Computed values

With MACE-MPA-0 (machine-learned potential), we obtain for hexagonal CSbZr2 (P63/mmc) a formation enthalpy of -0.83 eV/atom.